Computed values

We ran PBEsol+U on Gd5AsSb4 (I4/mmm) (on the lattice of Y5AsSb4) and found that its magnetic moment is 3.5 μB per atom.
We ran PBEsol on Li2MoBr6 (R-3) and found that its magnetic moment is 0.2 μB per atom.